r²SCAN run on O vacancy near the interface of a Hf0.5Zr0.5O2 and SiO2 bilayer on Si(001), Hf0.5Zr0.5O2 outermost, 4.6 Å into the amorphous Hf0.5Zr0.5O2 from interface 2, the first interface of SiO2 with Hf0.5Zr0.5O2, at a site bonded to 2 Hf + 1 Zr (remark: one site in one model; one charge is only metastable; the glass itself may hold the carrier; not converged with the cell's size; a lower structure may be missing; the same calculation in HSE06 missed its lab check) finished: Fermi energy relative to the Si VBM at which charge states +2 and +1 are equally stable = 0.96 eV
r2SCAN on HSE06 geometries run on rutile TiO2 [P42/mnm], Ga on Ti's site next to a vacancy of O, charge 0, spin 1/2, about C1 symmetry, nucleus: O with 3 Ti at 1.84 to 2.02 Å, 2.02 Å from the atom with the most spin (remark: the defect's images may have set the spin's place) finished: ¹⁷O nuclear quadrupole coupling e²Qq/h = -1.25 MHz, net unpaired spin inside the atomic Voronoi polyhedron = 0.011 electrons
DD-r2SCAN run on HfSiO4 [I41/amd], Cu on Hf's site, net spin 3 μB at charge 0 and 2 μB at charge -1 (remark: the same atoms are lower as another defect; the spin is unsure) finished: charge-state transition level (0/−) referenced to the VBM = 1.67 eV, charge-state transition level (0/−) under the CBM = 6.91 eV
one-shot HSE06 on r2SCAN+rVV10 orbitals and geometries run on free-standing (100) slab of polar orthorhombic (Pca21) Hf0.5Zr0.5O2 with 6 cation layers, polar axis c, Hf and Zr in alternate planes, 1×2 cell, bare, doped with 1 N for O and 1 F for O per 51 Å² cell, dopants in the outermost cation layer at the face with the lower vacuum level before doping (remark: not checked against measurements; the doped film is only metastable; the k-mesh can miss a band edge) finished: IE at the face with the higher vacuum level in the undoped film = 8.35 eV, IE at the face with the lower vacuum level in the undoped film = 7.77 eV, electron affinity on the side that had the higher vacuum level in the undoped film = 3.28 eV, EA at the face with the lower vacuum level prior to doping = 2.71 eV, calculated electronic band gap (counting any surface states) = 5.06 eV
PBEsol on rescaled r2SCAN geometries run on Mo [Im-3m], cleavage through a sheet of Li on Mo sites in the (100) plane, lithium sheet concentration 2.52/nm², equivalent to 1 in every 4 primitive planar cells, neutral supercell, split at an interlayer distance of 1.58 Å (remark: not checked against measurements; may be of another magnetic state) finished: change in work of separation per Li solute atom vs. the undoped crystal, without surface relaxation = -2.56 eV, ideal cleavage strength (rigid separation, estimated at the opening where the r2SCAN stress peaks) = 37.8 GPa, relative change in maximum cleavage stress with respect to the pristine crystal, estimated at the separation where the r²SCAN traction peaks = -10.3 %
r2SCAN+rVV10 run on hydroxylated monoclinic HfO2(-111) with 2.3 terminal and 2.3 bridging OH/nm², reaction O-Zr(NMe2)3* + H2O → O-Zr(NMe2)2(OH)* + HNMe2 (co-reactant's ligand exchange; following O-H* + Zr(NMe2)4 → O-Zr(NMe2)3* + HNMe2; the grafted Zr is bonded to two O of the surface), 1.31 nm² supercell finished: Bader charge of the reacting Zr atom at the transition state = 2.49 e, Bader charge of the reacting N atom at the transition state = -1.24 e, Bader charge of the reacting O atom at the transition state = -1.23 e, Bader charge of the reacting H atom at the transition state = 0.59 e
HSE06 run on monoclinic ZrO2, substitutional Rh impurity at the Zr site (RhZr), charge +1, spin 1, about C1 symmetry, nucleus: Zr with 7 O at 2.03 to 2.32 Å, 3.45 Å from the atom with the most spin (remark: hardly checked against measurements for such a metal; the isotropic part is numerically unsure by about 3 MHz; the isotropic part lacks core polarization) finished: ⁹¹Zr isotropic hyperfine coupling constant = -3.87 MHz
r²SCAN run on Ti2N [P42/mnm], I trapped at a vacancy of N, I coordinated by 8 Ti and 3 N, host Ti displaced from the lattice sites finished: partial charge on iodine from Bader analysis = -1.01 e, Bader atomic volume of iodine = 23.5 Å³
r2SCAN+rVV10 run on otherwise H-covered Si(110), band of the antisymmetric C-H stretch of CH3 bonded to Si (2 modes per cell) at the reacting site after the step SiH3CH3(g) → SiH2CH3* + H* (at two bonded surface atoms (bare Ge and bare Ge)), 1.3 nm² cell (remark: the product may have lower forms) finished: average length of the bonds undergoing the stretching vibration = 1.094 Å, longitudinal Cartesian force constant between the bonded atoms = 30.3 eV/Å²
r²SCAN run on Cu_Ni substitutional defect at the coincidence interface of NiSi2(111) terminated by Si and TiN(111) terminated by N, area per solute 0.88 nm², supercell with 7:12 surface cells, rotation angle 10.9°, in-plane strains in TiN of -2.8% and -2.8% (remark: not checked against measurements; an idealized interface, with no sites tried inside the TiN) finished: solute binding energy at the most stable site relative to a substitutional site in bulk NiSi2, negative if bound = -0.99 eV
RPBE//r2SCAN+rVV10 run on bulk CrF3 [R-3c], etch reaction CrF3(s) + 2 CH4(g) → CrF(CH3)2(g) + 2 HF(g) (remark: only r2SCAN+rVV10 has a lab check's verdict) finished: overall reaction energy per atom removed = 4.75 eV
PBEsol on HSE06 geometries run on wurtzite GaN [P63mc], complex of a substitutional Fe impurity at the Ga site and a substitutional As impurity at the N site (FeGa–AsN), charge -1, spin 2, about C1 symmetry, nucleus: As with 3 Ga at 2.26 Å and 1 Fe at 2.31 Å, part of the defect, 2.31 Å from the atom with the most spin finished: ⁷⁵As NQCC = -20.7 MHz, net unpaired spin inside the atomic Voronoi polyhedron = 0.087 electrons
RPBE-D3(0) on r2SCAN+rVV10 geometries run on one Se atom on a suspended h-BN monolayer with a V_B whose 3 rim atoms are O-substituted (remark: barely checked against measurements) finished: energy released on binding the free atom at its most stable site = 0.42 eV, ΔE_trap at the deepest site (relative to a pristine-sheet adatom, negative if trapped) = -0.01 eV
r2SCAN molecular dynamics run on BN, recoiling B atom, hexagonal BN structure, bonded to 3 N, 192-atom cell at 0 K, at r2SCAN+rVV10's lattice, kicked along [0.37 -1 0.63 0.62], 58° from pointing at a bonded neighbour, on a line that passes 0.6 Å from the N atom 4.1 Å ahead finished: peak displacement of the struck atom (11.9 eV recoil) = 1.43 Å, peak displacement of the struck atom (14.3 eV recoil) = 1.69 Å, peak displacement of the struck atom (17.2 eV recoil) = 2.07 Å, peak displacement of the struck atom (18.8 eV recoil) = 2.32 Å, peak displacement of the struck atom (20.6 eV recoil) = 2.67 Å, peak displacement of the struck atom (22.6 eV recoil) = 2.96 Å
r²SCAN run on Cu [Fm-3m], cleavage through a sheet of S on Cu sites in the (111) plane, 9.04 S per nm² or 1 per 2 primitive cells of the plane, neutral cell, cut between atomic planes 2.06 Å apart finished: rigid decohesion energy at an opening of 2.2 Å = 1.172 J m-2, ideal work of separation (rigid, fully separated) = 1.295 J m-2
r²SCAN run on an extra Ga atom in densified amorphous SiO2, charge +1, mean over cells' lowest sites (remark: the glass is a bond-switching model) finished: atoms-in-molecules (AIM) charge on Ga = 0.87 e, total magnetic moment = 0.0 Bohr magnetons